DFT results

DD-PBE0 on HSE06 geometries run on diamond cubic Si (Fd3̄m), Zn at an interstitial site (Znᵢ), charge +1, spin 1/2, about Td symmetry, nucleus: Si with 4 Si at 2.35 to 2.36 Å, 4.72 Å from the atom with the most spin, mean of 4 alike (remark: probably depends on the cell's size) finished: site spin magnetisation (Voronoi-cell integration) = 0.002 electrons
HSE06 run on 4H-SiC, native C interstitial (Cᵢ), 4H polytype, charge -1, spin 1/2, about Cs symmetry, nucleus: Si with 4 C at 1.78 to 1.90 Å, 2.53 Å from the atom with the most spin, mean of 2 alike finished: site spin magnetisation (Voronoi-cell integration) = 0.035 electrons, net s-electron spin within the atom's projector augmented-wave sphere = 0.011 electrons, p-orbital spin population in the atom's PAW sphere = 0.018 electrons, atomic d spin population ρ_d (PAW sphere) = 0.007 electrons
HSE06 run on monoclinic HfO₂, H–H complex (Hᵢ–Hᵢ), charge -1, spin 1/2, about Ci symmetry, nucleus: Hf with 7 O at 2.04 to 2.25 Å, 4.39 Å from the atom with the most spin, mean of 2 alike (remark: this charge is never the stable one) finished: site spin magnetisation (Voronoi-cell integration) = 0.007 electrons, atomic d spin population ρ_d (PAW sphere) = 0.007 electrons